{"compound": "PbSi6C7", "space_group": "I-4m2, No. 119", "method": "r2SCAN meta-GGA", "hole mass (harmonic mean over directions) [m_e]": 0.811}